{"formula": "a-SiO2 (4.1 OH/nm²)", "case": "reaction O-H* + Hf(NEtMe)4 → O-Hf(NEtMe)3* + HNEtMe (Hf(NEtMe)4 = tetrakis(ethylmethylamido)hafnium) at a full inhibitor layer of bis(dimethylamino)dimethylsilane (bound by SiMe2(NMe2)2 + H* → SiC4H12N* + C2H7N; 2.1 per nm²), less one molecule per cell,, 1.45 nm² cell, gas at 10 Pa", "xc": "transition-state theory on optB88-vdW//r2SCAN+rVV10", "remark": "not checked against measurements; one patch of a glass that a learned potential made; the reference layer relaxed to a lower form; the slab has a lower form; with estimated vibrations", "log10 of the net rate per site in s⁻¹ at 150 °C, ignoring competing reactions": 4.1, "log10 of the net rate per site in s⁻¹ at 250 °C, ignoring competing reactions": 4.1, "log10 of the net rate per site in s⁻¹ at 350 °C, ignoring competing reactions": 3.9}
{"formula": "amorphous Si3N4 with surface densities of 4.3 NH2 and 4.3 NH per nm²", "case": "reaction [C2H2N3]* + Ru(EtCp)2 → EtCp* + [C2H2N3]Ru(EtCp) (Ru(EtCp)2 = bis(ethylcyclopentadienyl)ruthenium) at a full inhibitor layer of 1,2,4-triazole (bound by triazole + NH2* → C2H2N3* + NH3; 3.4 per nm²), 1.16 nm² cell, gas at 10 Pa", "xc": "transition-state theory on ωB97M-V//r2SCAN+rVV10", "remark": "not checked against measurements; from a constrained structure, not a true saddle; its edge-sharing tetrahedra may be unusually reactive; one patch of a glass that a learned potential made; the final products' energy is unknown; the slab has a lower form; with estimated vibrations", "log10 of the net rate per site in s⁻¹ at 150 °C, ignoring competing reactions": -51.3, "log10 of the net rate per site in s⁻¹ at 250 °C, ignoring competing reactions": -41.8, "log10 of the net rate per site in s⁻¹ at 350 °C, ignoring competing reactions": -35.3}
{"formula": "bare Ru(0001)", "case": "reaction HCOOH → O2CH* + H* (by O-H scission), 1.01 nm² cell, gas at 10 Pa", "xc": "transition-state theory on rev-vdW-DF2//r2SCAN+rVV10", "remark": "this method missed its lab check on sticking probabilities; assumes that the H is carried off; with estimated vibrations", "log10 of the net rate per site in s⁻¹ at 150 °C, ignoring competing reactions": 4.6, "log10 of the net rate per site in s⁻¹ at 250 °C, ignoring competing reactions": 4.5, "log10 of the net rate per site in s⁻¹ at 350 °C, ignoring competing reactions": 4.5, "log10 of the net rate per site in s⁻¹ at 450 °C, ignoring competing reactions": 4.4}
{"formula": "a-HfO2 (6.7 OH/nm²)", "case": "reaction MoO2Cl2 → MoO2Cl* + Cl* at a full inhibitor layer of butylphosphonic acid (bound by BuPO3H2 + OH* → PC4H10O3* + H2O; 3.3 per nm²), 1.19 nm² cell, gas at 10 Pa", "xc": "transition-state theory on rev-vdW-DF2//r2SCAN+rVV10", "remark": "not checked against measurements; an unconfirmed saddle; one patch of a glass that a learned potential made; the product can fall back, so it assumes a further step that takes 1 s; with estimated vibrations", "log10 of the net rate per site in s⁻¹ at 250 °C, ignoring competing reactions": -9.4, "log10 of the net rate per site in s⁻¹ at 400 °C, ignoring competing reactions": -10.4, "log10 of the net rate per site in s⁻¹ at 550 °C, ignoring competing reactions": -11.0}
{"formula": "a-Al2O3 (7.2 OH/nm²)", "case": "reaction O-H* + Ru(tmm)(CO)3 → O-Ru(CO)3(tmm·H)* (Ru(tmm)(CO)3 = tricarbonyl(trimethylenemethane)ruthenium), 1.11 nm² cell, gas at 10 Pa", "xc": "transition-state theory on HSE06-D3(BJ)//r2SCAN+rVV10", "remark": "r2SCAN+rVV10 missed its lab check on sticking probabilities; a lower path may exist; one patch of a glass that a learned potential made; the product can fall back, so it assumes a further step that takes 1 s; the slab has a lower form; with estimated vibrations", "log10 of the net rate per site in s⁻¹ at 150 °C, ignoring competing reactions": -10.8, "log10 of the net rate per site in s⁻¹ at 250 °C, ignoring competing reactions": -11.4, "log10 of the net rate per site in s⁻¹ at 350 °C, ignoring competing reactions": -11.8, "log10 of the net rate per site in s⁻¹ at 450 °C, ignoring competing reactions": -12.1}
{"formula": "bare W(110)", "case": "reaction IiPr → C9H15N2* + H* (by C-H scission; IiPr = 1,3-diisopropylimidazol-2-ylidene), 1.13 nm² cell, gas at 10 Pa", "xc": "transition-state theory on r2SCAN+rVV10", "remark": "this method missed its lab check on sticking probabilities; assumes that the H is carried off", "log10 of the net rate per site in s⁻¹ at 150 °C, ignoring competing reactions": 4.3, "log10 of the net rate per site in s⁻¹ at 250 °C, ignoring competing reactions": 4.3, "log10 of the net rate per site in s⁻¹ at 350 °C, ignoring competing reactions": 4.2, "log10 of the net rate per site in s⁻¹ at 450 °C, ignoring competing reactions": 4.2}
{"formula": "bare Mo(110) surface", "case": "reaction Et2S → C4H9S* + H* (by C-H scission; Et2S = diethyl sulfide), 1.12 nm² cell, gas at 10 Pa", "xc": "transition-state theory on optB88-vdW//r2SCAN+rVV10", "remark": "r2SCAN+rVV10 missed its lab check on sticking probabilities; assumes that the H is carried off", "log10 of the net rate per site in s⁻¹ at 150 °C, ignoring competing reactions": 4.4, "log10 of the net rate per site in s⁻¹ at 250 °C, ignoring competing reactions": 4.4, "log10 of the net rate per site in s⁻¹ at 350 °C, ignoring competing reactions": 4.3, "log10 of the net rate per site in s⁻¹ at 450 °C, ignoring competing reactions": 4.3}
{"formula": "bare TiN(100) surface", "case": "reaction [CH3O]* + Mo(PhEt)2 → [CH3O]Mo(PhEt)* + PhEt (Mo(PhEt)2 = bis(ethylbenzene)molybdenum) at a full inhibitor layer of trimethoxy(propyl)silane (bound by Si(nPr)(OMe)3 → SiC5H13O2* + CH3O*; 1.7 per nm²), less one molecule per cell,, 1.78 nm² cell, gas at 10 Pa", "xc": "transition-state theory on optB88-vdW//r2SCAN+rVV10", "remark": "not checked against measurements; from a constrained structure, not a true saddle; its electronic state is in doubt; with estimated vibrations", "log10 of the net rate per site in s⁻¹ at 150 °C, ignoring competing reactions": -17.5, "log10 of the net rate per site in s⁻¹ at 250 °C, ignoring competing reactions": -14.5, "log10 of the net rate per site in s⁻¹ at 350 °C, ignoring competing reactions": -12.5}
{"formula": "Cu2O(100) with 5.6 bridging OH/nm² (model of native copper oxide)", "case": "reaction HfCl4 → HfCl3* + Cl* at a full inhibitor layer of (dimethylamino)trimethylsilane (bound by SiMe3(NMe2) + H* → SiC3H9* + C2H7N; 2.8 per nm²), less one molecule per cell,, 1.43 nm² cell, gas at 10 Pa", "xc": "transition-state theory on HSE06-D3(BJ)//r2SCAN+rVV10", "remark": "not checked against measurements; from a constrained structure, not a true saddle; the product can fall back, so it assumes a further step that takes 1 s; with estimated vibrations", "log10 of the net rate per site in s⁻¹ at 150 °C, ignoring competing reactions": 4.1, "log10 of the net rate per site in s⁻¹ at 250 °C, ignoring competing reactions": 4.0, "log10 of the net rate per site in s⁻¹ at 350 °C, ignoring competing reactions": 3.6}
{"formula": "bare TiSi2(001) in the C54 phase", "case": "reaction Ru(dmpd)2 → Ru(dmpd)* + dmpd* (with further changes of bonds; Ru(dmpd)2 = bis(2,4-dimethylpentadienyl)ruthenium), 1.57 nm² cell, gas at 10 Pa", "xc": "transition-state theory on optB88-vdW//r2SCAN+rVV10", "remark": "r2SCAN+rVV10 missed its lab check on sticking probabilities; a higher saddle may lie on the way; crowded by its periodic images; includes a rearrangement of the surface; other bonds change too; the adsorbed molecule has a nearly broken bond; the product can fall back, so it assumes a further step that takes 1 s; the saddle may be that of another motion; the slab has a lower form; with estimated vibrations", "log10 of the net rate per site in s⁻¹ at 150 °C, ignoring competing reactions": -6.7, "log10 of the net rate per site in s⁻¹ at 250 °C, ignoring competing reactions": -3.2, "log10 of the net rate per site in s⁻¹ at 350 °C, ignoring competing reactions": -1.1, "log10 of the net rate per site in s⁻¹ at 450 °C, ignoring competing reactions": -0.9}
{"formula": "bare Cu(111) surface", "case": "reaction [C6H13S]* + Ru(tmm)(CO)3 → [C6H13S]Ru(tmm)(CO)2* + CO (Ru(tmm)(CO)3 = tricarbonyl(trimethylenemethane)ruthenium) at a full inhibitor layer of hexanethiol (bound by HexSH → C6H13S* + ½ H2; 6.1 per nm²), 1.48 nm² cell, gas at 10 Pa", "xc": "transition-state theory on rev-vdW-DF2//r2SCAN+rVV10", "remark": "not checked against measurements; a structure isn't fully relaxed; from a constrained structure, not a true saddle; its electronic state is in doubt; the final products' energy is unknown; with estimated vibrations", "log10 of the net rate per site in s⁻¹ at 150 °C, ignoring competing reactions": -112.3, "log10 of the net rate per site in s⁻¹ at 250 °C, ignoring competing reactions": -90.9, "log10 of the net rate per site in s⁻¹ at 350 °C, ignoring competing reactions": -76.4}